Computed values

When TaNbWRu₉ (P3m1) is calculated with DFT-PBEsol, the D_calc is 13.35 g/cm³, the avg. NN distance rNN is 2.696 Å, the a-axis length is 5.432 Å, the c is 6.655 Å, the average distance between Nb and its 12 nearest neighbours is 2.723 Å and the average distance between W and its 12 nearest neighbours is 2.702 Å.

When Li₂CuMo₂O₈ (P1̄) is calculated with DFT-PBE, the D_calc is 4.438 g/cm³, the avg. NN distance rNN is 1.856 Å, the a-axis length is 5.147 Å, the lattice parameter b is 5.511 Å, the c is 6.064 Å and the average distance between Mo and its 5 nearest neighbours is 1.889 Å.

We ran DFT-PBEsol on Al₄InGaN₆ (Cm) and found that its D_calc is 4.600 g/cm³, its avg. NN distance rNN is 1.913 Å, its a-axis length is 5.522 Å, its lattice parameter b is 9.575 Å, its c is 5.141 Å and its interaxial angle β in the conventional cell is 90.06 °.

When BNbS4 (I41/amd) is calculated with DFT-PBEsol, the D_calc is 3.769 g/cm³, the avg. NN distance rNN is 2.009 Å, the a-axis length is 7.705 Å, the c is 6.885 Å and the mean S NN distance is 1.911 Å.